AsDyS (space group #62), holes in the valence band / r2SCAN+SOC (remark: The undoped crystal's own electrons and holes change the coefficient by 10 μV/K or more up to 10¹⁹ per cm³ at 300 K, up to 10¹⁹ at 600 K and up to 10²⁰ at 900 K, and the second set's often at heavier doping and lower temperature too. Those values, of which some even have their sign reversed, hang on the gap, and on giving electrons and holes the same relaxation time. r2SCAN usually makes a gap too narrow. In the DFT code and without spin-orbit coupling, HSE06 gives these bands a gap of 0.03 eV) / absolute Seebeck coefficient S(T = 900 K) at doping level N = 1e+18 cm⁻³ -69 μV K⁻¹ / absolute Seebeck coefficient S(T = 900 K) at doping level N = 1e+19 cm⁻³ -47 μV K⁻¹ / absolute Seebeck coefficient S(T = 900 K) at doping level N = 1e+20 cm⁻³ 85 μV K⁻¹ / absolute Seebeck coefficient S(T = 900 K) at doping level N = 1e+21 cm⁻³ 94 μV K⁻¹
pyrochlore Gd2O7Sn2, 600 K / r²SCAN / cubic anharmonicity of the forces at classical thermal amplitudes as a percentage of the harmonic term 20 / 4ph percentage of the scattering rate of heat-carrying modes 17 / Wigner coherence term as a percentage of total κL 27